First-principles data

In2Al2As3P (space group Pm) / r2SCAN / atomic volume: 24.8 Å³ per atom
ScCu2GaO4 (space group P-3m1), +3% biaxial strain in the (0001) plane / PBE / conduction-band effective mass: 0.45 m_e